Simulation summary

Within DFT (PBE), In2NAs (space group R3m) is found to have a lowest optical-branch frequency at the BZ center (negative for an imaginary mode) of 53.25 cm⁻¹.
MoWO6 (space group P4/mmm) was studied in DFT (PBEsol), where its lowest optical-branch frequency at the BZ center (negative for an imaginary mode) equals -395.5 cm⁻¹.
TlGaPAs (space group Pmm2) was studied in DFT (PBE), where its lowest optical-branch frequency at the BZ center (negative for an imaginary mode) equals 50.27 cm⁻¹.
In2Sc3N5 (space group Immm) was studied in PET-OMAD-S (machine-learned potential), where its lowest optical-branch frequency at the BZ center (negative for an imaginary mode) equals 111.1 cm⁻¹.
YAl3Ga2N6 (space group P3m1) (under biaxial strain of -3.6% in the (0001) plane) was studied in DFT (PBEsol), where its lowest optical-branch frequency at the BZ center (negative for an imaginary mode) equals 56.29 cm⁻¹.
Within DFT (PBE), Y2InN3 (space group Immm) is found to have a lowest optical-branch frequency at the BZ center (negative for an imaginary mode) of 99.49 cm⁻¹.
Within MACE-MPA-0+D3(BJ) (machine-learned potential), LaSc4InN6 (space group C2/m) is found to have a lowest optical-branch frequency at the BZ center (negative for an imaginary mode) of 97.48 cm⁻¹.
SrGa2 (space group P6/mmm) (-4.5% uniaxial strain parallel to [1-100]) was studied in rev-vdW-DF2, where its lowest optical-branch frequency at the BZ center (negative for an imaginary mode) equals 61.58 cm⁻¹.
L12 PdAu3 (space group Pm-3m) (uniaxial strain ∥ [001]: +3%, transverse dimensions constant) was studied in DFT (PBEsol), where its lowest optical-branch frequency at the BZ center (negative for an imaginary mode) equals 85.19 cm⁻¹.
LiAuF6 (space group R-3) (+0.8% biaxial strain in the (0001) plane) was studied in DFT (PBEsol), where its lowest optical-branch frequency at the BZ center (negative for an imaginary mode) equals 103.2 cm⁻¹.
TiVN2 (space group Pmm2) was studied in DFT (PBEsol), where its lowest optical-branch frequency at the BZ center (negative for an imaginary mode) equals 253.9 cm⁻¹.
ScGaAl2O6 (space group R3) was studied in MACE-MPA-0+D3(BJ) (machine-learned potential), where its lowest optical-branch frequency at the BZ center (negative for an imaginary mode) equals 190.6 cm⁻¹.
Within PET-OMat-S+D3(BJ) (machine-learned potential), WMoS4 (space group P-6m2) (under biaxial strain of -2% in the (0001) plane) is found to have a lowest optical-branch frequency at the BZ center (negative for an imaginary mode) of 24.64 cm⁻¹.
Within MACE-MPA-0 (machine-learned potential), Ge2Bi2SeTe4 (space group Cm) is found to have a lowest optical-branch frequency at the BZ center (negative for an imaginary mode) of -107.1 cm⁻¹.
Cu3Al (space group P4/mmm) was studied in EAM (force field), where its lowest optical-branch frequency at the BZ center (negative for an imaginary mode) equals 166.1 cm⁻¹.
Mg2BiTaN4 (space group I-4m2) was studied in PET-OMat-S (machine-learned potential), where its lowest optical-branch frequency at the BZ center (negative for an imaginary mode) equals -216.9 cm⁻¹.
Hf2ZrTiSe8 (space group I-4) was studied in SevenNet-l3i5 (machine-learned potential), where its lowest optical-branch frequency at the BZ center (negative for an imaginary mode) equals -36.01 cm⁻¹.
BaB6 (space group Pm-3m) (under biaxial strain of -3.6% in the (110) plane) was studied in DFT (PBE), where its lowest optical-branch frequency at the BZ center (negative for an imaginary mode) equals 176.7 cm⁻¹.
Within SevenNet-l3i5 (machine-learned potential), Sc2InBN4 (space group Cmmm) is found to have a lowest optical-branch frequency at the BZ center (negative for an imaginary mode) of -693.2 cm⁻¹.
Hf3WFe8 (space group P3m1) was studied in PET-OMat-S (machine-learned potential), where its lowest optical-branch frequency at the BZ center (negative for an imaginary mode) equals 59.85 cm⁻¹.
WSeTe (space group P-3m1) (+2% biaxial strain in the (0001) plane) was studied in SevenNet-0+D3(BJ) (machine-learned potential), where its lowest optical-branch frequency at the BZ center (negative for an imaginary mode) equals 16.76 cm⁻¹.
Within PET-OMat-S (machine-learned potential), delafossite AgTaN2 (space group R-3m) is found to have a lowest optical-branch frequency at the BZ center (negative for an imaginary mode) of -65.41 cm⁻¹.
Within DFT (PBE), Zr3Te2S (space group R32) (under biaxial strain of +0.8% in the (0001) plane) is found to have a lowest optical-branch frequency at the BZ center (negative for an imaginary mode) of 111.7 cm⁻¹.
AuIn2 (space group Fm-3m) was studied in AM05, where its lowest optical-branch frequency at the BZ center (negative for an imaginary mode) equals 121.5 cm⁻¹.